Computed values

* (010)-oriented orthorhombic Al1 Ge1 Na3 Se1 surface (space group No. 46), film thickness 20.6 Å: PET-OMat-S (machine-learned potential) surface energy 0.23 J/m2
* Mg2SnS3 (space group Immm), (010) surface, 13.7 Å film: PBEsol surface energy 0.26 J/m2
* PtS2 (space group Pa-3), (111) surface, 10.1 Å film: PBEsol surface energy 0.47 J/m2
* (001)-oriented rock-salt NbC surface (space group No. 225), film thickness 8.9 Å: SevenNet-l3i5 (machine-learned potential) surface energy 1.55 J/m2 [experiment: NbC (Fm-3m): mean surface energy 2.35 J/m²]
* (11-20)-oriented trigonal In1 Ni1 Sb1 Zn1 surface (space group No. 156), film thickness 4.2 Å: LDA (remark: doubtful: it includes the strain energy of another functional's geometry) surface energy 1.00 J/m2
* (110)-oriented cubic Mo1 Re2 Ti1 surface (space group No. 225), film thickness 4.4 Å: r²SCAN+SOC (remark: doubtful: it includes the strain energy of another functional's geometry) surface energy 3.00 J/m2
* (110)-oriented cubic CdF₂ surface, film thickness 15.2 Å: PET-MAD-S 1.6 (machine-learned potential) surface energy 0.73 J/m2
* In3PAs2 (space group I-4m2), (100) surface, 8.5 Å film: rev-vdW-DF2 (remark: doubtful: it includes the strain energy of another functional's geometry) surface energy 0.62 J/m2
* PtPdSi (space group I-4m2), (100) surface, 8.1 Å film: SevenNet-l3i5 (machine-learned potential) (remark: doubtful) surface energy 1.20 J/m2
* (11-20)-oriented rhombohedral C1 Hf1 N1 Ti1 surface (space group No. 166), film thickness 7.8 Å: PBEsol surface energy 3.35 J/m2
* Pt2GeSi (space group P21/m), (010) surface, 7.3 Å film: SevenNet-l3i5 (machine-learned potential) surface energy 1.05 J/m2
* karrooite (MgTi2O5) (space group Cmcm), (001) surface, 15.2 Å film: MACE-MPA-0 (machine-learned potential) surface energy 1.11 J/m2
* (100)-oriented monoclinic Cd1 Pb3 Te4 surface (space group No. 12), film thickness 7.3 Å: PET-OMat-S (machine-learned potential) surface energy 0.34 J/m2
* (100)-oriented monoclinic Mg5 O6 Zn1 surface (space group No. 12), film thickness 6.4 Å: rigid-ion Morse (force field) surface energy 1.10 J/m2
* (010)-oriented monoclinic ordered PtS₀.₅SeTe₀.₅ surface (space group No. 8), film thickness 7.6 Å: PBE (remark: doubtful: it includes the strain energy of another functional's geometry) surface energy 0.90 J/m2
* (110)-oriented C11b WSi₂ surface, film thickness 9.1 Å: PBEsol (remark: doubtful: it includes the strain energy of another functional's geometry) surface energy 2.53 J/m2